Computed values

Within RPBE//r2SCAN+rVV10, the reaction BH3(g) + H* → BH2* + H2(g) (exchange with a surface group; the two bonds swap partners) at a surface Si atom on H-passivated Si(111) (1.15 nm² supercell) (remark: not checked against measurements; a higher saddle may lie on the way; no saddle was found) is found to have an Ea (relative to the adsorbed state) of 0.59 eV.
Within ωB97M-V//r2SCAN+rVV10, the reaction O-H* + Si2Cl6 → O-SiCl3* + SiHCl3 on methylated amorphous SiO2 (a model of SiOCH), with 2.8 Si-CH3 and 1.4 OH per nm² (1.45 nm² cell) (remark: r2SCAN+rVV10 missed its lab check on barriers; one patch of a glass that a learned potential made; the slab may have a lower form) is found to have an activation energy Ea referenced to the adsorbed state of 1.59 eV and a transition-state level, with the zero of energy at the separated reactants of 1.00 eV.